Calculated properties

1. titanium silicide (Ti2Si3) [P6_3/mmc]: PBEsol density of states within about 0.2 eV of the Fermi level 0.468 states/eV per atom, shear modulus (Hill average) 54.50 GPa, Young's modulus (Hill average) 142.1 GPa, elastic constant C11 141.9 GPa, elastic constant C12 86.05 GPa, elastic constant C13 115.8 GPa
2. tin molybdenum sulfide (SnMoS4) [Pm]: r²SCAN+D3(BJ) density of states within about 0.2 eV of the Fermi level 0.305 states/eV per atom
3. PdPtH6 [R-3], +1.6% biaxial strain in the (10-10) plane: PBEsol density of states within about 0.2 eV of the Fermi level 0.134 states/eV per atom, energy relative to the unstrained cell 0.636 meV/atom, mean in-plane stress, positive in tension 1.036 GPa
4. Y2Rh2In intermetallic [Immm]: r2SCAN density of states within about 0.2 eV of the Fermi level 0.582 states/eV per atom, Drude plasma energy (mean over directions) 3.846 eV, resistivity times mean free path, ρλ (mean over directions) 16.11 10⁻¹⁶ Ω m²
5. VCo intermetallic [Pm-3m], on the lattice of VRu: r²SCAN+SOC density of states within about 0.2 eV of the Fermi level 0.514 states/eV per atom, largest spin moment on one atom 1.651 μB, largest orbital moment on one atom, in size 0.050 μB
6. BaAgGaSn2 intermetallic [I4mm]: PBEsol density of states within about 0.2 eV of the Fermi level 0.338 states/eV per atom, shear modulus (Hill average) 23.14 GPa, Young's modulus (Hill average) 60.92 GPa, elastic constant C11 71.52 GPa, elastic constant C12 47.19 GPa, elastic constant C13 45.56 GPa
7. Au8Sn intermetallic [I4/mmm], on the lattice of Pt8Sn: AM05 (remark: doubtful) density of states within about 0.2 eV of the Fermi level 0.270 states/eV per atom
8. Ti6ZnAs2 [P-62m]: AM05 density of states within about 0.2 eV of the Fermi level 0.700 states/eV per atom
9. As1 La4 P1 Sb2 [P2/m], +1% uniaxial strain along [001]: PBEsol density of states within about 0.2 eV of the Fermi level 0.154 states/eV per atom, energy relative to the unstrained cell 0.740 meV/atom, uniaxial stress, positive in tension 0.741 GPa
10. Sc3VRu4 intermetallic [P4/mmm]: HSE12 density of states within about 0.2 eV of the Fermi level 0.296 states/eV per atom
11. PdNi2Al intermetallic [P4/mmm], -1% uniaxial strain along [001]: HSE06 density of states within about 0.2 eV of the Fermi level 0.235 states/eV per atom, spin polarisation near the Fermi level 4.90 %, largest spin moment on one atom 0.766 μB, energy relative to the unstrained cell 0.666 meV/atom, uniaxial stress, positive in tension -1.700 GPa
12. FeB-type TiSi [Pnma], +0.5% biaxial strain in the (001) plane: LAK density of states within about 0.2 eV of the Fermi level 0.269 states/eV per atom
13. scandium indium zirconium carbide (ScInZr2C4) [Cmmm], on the lattice of ScInZr2N4: HSE06 density of states within about 0.2 eV of the Fermi level 0.419 states/eV per atom
14. TiTaWMo intermetallic [Pmmm]: r2SCAN density of states within about 0.2 eV of the Fermi level 1.237 states/eV per atom, mean Fermi velocity 4.814 10⁵ m/s, Drude plasma energy (mean over directions) 7.868 eV, resistivity times mean free path, ρλ (mean over directions) 4.759 10⁻¹⁶ Ω m²
15. Mg2Zn3Al intermetallic [R-3m], -1.6% biaxial strain in the (0001) plane: HSE06 density of states within about 0.2 eV of the Fermi level 0.254 states/eV per atom, mean in-plane stress, positive in tension -1.740 GPa
16. hafnium ruthenium nickel silicide (HfRuNiSi2) [I-4m2]: rVV10 density of states within about 0.2 eV of the Fermi level 0.482 states/eV per atom